Computed values

crystal & space group & case & theory & result \\
\hline
Al2W2O9 & P-1 & no spin & r²SCAN+rVV10 & mass density 6.24 g/cc; cohesive energy 6.42 eV/atom \\
MgB4ON4 & P3m1, no. 156 & - & DFT-r2SCAN & mass density 3.55 g/cc; decomposition energy (negative if stable) 263 meV atom⁻¹; cohesive energy 6.28 eV/atom \\
NiMgLa2O5 & C2/c, no. 15 & - & r²SCAN+U & mass density 6.39 g/cc; decomposition energy (negative if stable) 98 meV atom⁻¹ \\
Ir2Zn2SrBa3O12 & Pn-3m, no. 224 & - & DFT-r2SCAN & mass density 7.68 g/cc; decomposition energy (negative if stable) 5 meV atom⁻¹; cohesive energy 4.96 eV/atom \\
Ta4HfLu7Li4O23N & P1, no. 1 & - & DFT-r2SCAN & mass density 8.31 g/cc; decomposition energy (negative if stable) 29 meV atom⁻¹; cohesive energy 6.94 eV/atom \\
SnCr2O5 & P21/c, no. 14 & - & r²SCAN+U+rVV10 & mass density 6.00 g/cc; decomposition energy (negative if stable) 16 meV atom⁻¹ \\
CrTmGe & Pnma, no. 62 & - & DFT-r2SCAN & mass density 8.33 g/cc; decomposition energy (negative if stable) -2 meV atom⁻¹; density of states at the Fermi energy 0.34 per eV per atom \\
VNb2O7 & P21/c, no. 14 & - & r²SCAN+U+rVV10 & mass density 5.15 g/cc; decomposition energy (negative if stable) 25 meV atom⁻¹ \\
MoSc2N & P4/nmm, no. 129 & - & DFT-r2SCAN & mass density 5.42 g/cc; decomposition energy (negative if stable) 14 meV atom⁻¹; cohesive energy 5.71 eV/atom; density of states at the Fermi energy 0.38 per eV per atom \\
SnSc2Au2S4 & P-3m1, no. 164 & - & r²SCAN+rVV10 & mass density 6.44 g/cc; decomposition energy (negative if stable) 232 meV atom⁻¹; cohesive energy 4.65 eV/atom; density of states at the Fermi energy 0.27 per eV per atom \\
Rh3WAs5 & P21/c, no. 14 & - & r²SCAN+rVV10 & mass density 9.77 g/cc; decomposition energy (negative if stable) 115 meV atom⁻¹; cohesive energy 4.97 eV/atom; density of states at the Fermi energy 0.18 per eV per atom \\
MnSrSi2O6 & I4/m, no. 87 & - & r²SCAN+U & mass density 3.72 g/cc \\